1. MgVO3 (Cmcm), +1.6% biaxial strain parallel to (100): CAM-B3LYP computed band gap 7.54 eV
2. Cd2AlNS2 (Cmc21): evGW0@PBEsol computed band gap 2.55 eV